Computed values

| Crystal | System | Method | Remark | Quadrupole coupling C_Q of ¹⁷O [MHz] | Field-gradient asymmetry η |
|---|---|---|---|---|---|
| InGaZnO4 quenched into the amorphous state at 3 K ps⁻¹ | O atom (neighbours Ga at 2.01 Å (which has 5 O), In at 2.06 Å (5 O), Zn at 2.10 Å (4 O), In at 2.19 Å (6 O); 3.85 Å from the defect) at interstitial H (charge -1; as H on metal; nearest metals In at 1.8 Å, Ga at 2.1 Å, Ga at 2.6 Å, Ga at 2.8 Å and Ga at 2.8 Å) | HSE06 on r2SCAN geometries | such values missed their lab check; a learned potential made the glass; usually not the lowest form at this charge; includes a lasting rearrangement of the glass | 3.23 | 0.49 |